{"compound": "β-Ga2O3 (C2/m) with substitutional Re_Ga at a concentration of 1.6×10²¹ cm⁻³ (4.17% of Ga sites)", "system": "periodically repeated neutral dopants, site with 6 O neighbors and point symmetry m, r2SCAN lattice constants of the pristine host, no SOC", "method": "HSE06 on r2SCAN geometries", "remark": "not checked against measurements", "calculated mean energy of the second-lowest majority-spin impurity band in the gap (above the valence band edge) [eV]": 3.30, "calculated bottom of the second-lowest majority-spin impurity band in the gap (above the valence band edge) [eV]": 3.25, "calculated top of the second-lowest majority-spin impurity band in the gap (above the valence band edge) [eV]": 3.33, "filling of the second-lowest majority-spin impurity band in the gap [%]": 100, "share on Re of the second-lowest majority-spin impurity band in the gap [%]": 82, "share on Re's neighbors of the second-lowest majority-spin impurity band in the gap [%]": 8}
{"compound": "4H-SiC (P63mc) with a substitutional V concentration of 1.3×10²¹/cm³ (2.78% of C lattice sites)", "system": "neutral periodic dopants at a hexagonal site (4 Si neighbours), undoped r2SCAN lattice, m site symmetry, no spin-orbit", "method": "r²SCAN", "remark": "not checked against measurements; another form is close in energy, and other methods may prefer it", "calculated mean energy of the second-lowest majority-spin impurity band in the gap (above the valence band edge) [eV]": 0.74, "calculated bottom of the second-lowest majority-spin impurity band in the gap (above the valence band edge) [eV]": 0.51, "calculated top of the second-lowest majority-spin impurity band in the gap (above the valence band edge) [eV]": 1.00, "filling of the second-lowest majority-spin impurity band in the gap [%]": 100, "share on V of the second-lowest majority-spin impurity band in the gap [%]": 49, "share on V's neighbors of the second-lowest majority-spin impurity band in the gap [%]": 20}
{"compound": "F-43m phase of BAs with O-for-As substitution at 3.12% of the As positions (doping level 1.1×10²¹ cm⁻³)", "system": "periodically arranged neutral dopants, cell fixed to the undoped r2SCAN one, site point group mm2, spin-orbit interaction omitted", "method": "HSE06 on r2SCAN geometries", "remark": "not checked against measurements; another form is close in energy, and other methods may prefer it", "calculated mean energy of the second-lowest majority-spin impurity band in the gap (above the valence band edge) [eV]": 1.21, "calculated bottom of the second-lowest majority-spin impurity band in the gap (above the valence band edge) [eV]": 1.06, "calculated top of the second-lowest majority-spin impurity band in the gap (above the valence band edge) [eV]": 1.45, "filling of the second-lowest majority-spin impurity band in the gap [%]": 0.0, "share on O of the second-lowest majority-spin impurity band in the gap [%]": 4, "share on O's neighbors of the second-lowest majority-spin impurity band in the gap [%]": 53}
{"compound": "P-3m1 HfS2 doped with 1.7×10^21 cm^-3 V on Hf sites (11.1% substitution)", "system": "bulk layered structure, periodically repeated neutral impurities, r2SCAN+rVV10 lattice of the pure host, spin-orbit coupling not included", "method": "r2SCAN on r2SCAN+rVV10 geometries", "remark": "not checked against measurements; the valence band edge is ill-defined", "calculated mean energy of the second-lowest majority-spin impurity band in the gap (above the valence band edge) [eV]": 0.65, "calculated bottom of the second-lowest majority-spin impurity band in the gap (above the valence band edge) [eV]": 0.55, "calculated top of the second-lowest majority-spin impurity band in the gap (above the valence band edge) [eV]": 0.68, "filling of the second-lowest majority-spin impurity band in the gap [%]": 0.0, "share on V of the second-lowest majority-spin impurity band in the gap [%]": 79, "share on V's neighbors of the second-lowest majority-spin impurity band in the gap [%]": 10}
{"compound": "germanium-doped c-BN (F-43m) (Ge on 6.25% of N sites, 5.3×10²¹ Ge atoms per cm³)", "system": "non-SOC calculation, ordered array of charge-neutral dopants, undoped r2SCAN cell parameters, dopant point group -43m", "method": "TASK on r2SCAN geometries", "remark": "not checked against measurements; another form is close in energy, and other methods may prefer it; its carriers are neither clearly free nor bound; the valence band edge is ill-defined", "calculated mean energy of the second-lowest majority-spin impurity band in the gap (above the valence band edge) [eV]": 1.73, "calculated bottom of the second-lowest majority-spin impurity band in the gap (above the valence band edge) [eV]": 1.25, "calculated top of the second-lowest majority-spin impurity band in the gap (above the valence band edge) [eV]": 2.22, "filling of the second-lowest majority-spin impurity band in the gap [%]": 99, "share on Ge of the second-lowest majority-spin impurity band in the gap [%]": 34, "share on Ge's neighbors of the second-lowest majority-spin impurity band in the gap [%]": 26}
{"compound": "ZnO (P63mc) with Mn on 6.25% of the Zn sites (2.6×10²¹ cm⁻³)", "system": "periodic array of neutral dopants, at the undoped r2SCAN lattice, no spin-orbit coupling", "method": "r²SCAN", "remark": "not checked against measurements; the valence band edge is ill-defined", "calculated mean energy of the second-lowest majority-spin impurity band in the gap (above the valence band edge) [eV]": 0.87, "calculated bottom of the second-lowest majority-spin impurity band in the gap (above the valence band edge) [eV]": 0.58, "calculated top of the second-lowest majority-spin impurity band in the gap (above the valence band edge) [eV]": 1.13, "filling of the second-lowest majority-spin impurity band in the gap [%]": 100, "share on Mn of the second-lowest majority-spin impurity band in the gap [%]": 68, "share on Mn's neighbors of the second-lowest majority-spin impurity band in the gap [%]": 23}
{"compound": "crystalline silicon (Fd-3m) doped to 1.5×10²¹ cm⁻³ with substitutional manganese (3.12 atomic percent)", "system": "periodic dopants in the neutral charge state, lattice vectors of the r2SCAN-relaxed undoped host, spin-orbit effects omitted", "method": "r²SCAN", "remark": "not checked against measurements; its carriers are neither clearly free nor bound; the valence band edge is ill-defined", "calculated mean energy of the second-lowest majority-spin impurity band in the gap (above the valence band edge) [eV]": 0.46, "calculated bottom of the second-lowest majority-spin impurity band in the gap (above the valence band edge) [eV]": 0.19, "calculated top of the second-lowest majority-spin impurity band in the gap (above the valence band edge) [eV]": 0.90, "filling of the second-lowest majority-spin impurity band in the gap [%]": 10, "share on Mn of the second-lowest majority-spin impurity band in the gap [%]": 28, "share on Mn's neighbors of the second-lowest majority-spin impurity band in the gap [%]": 28}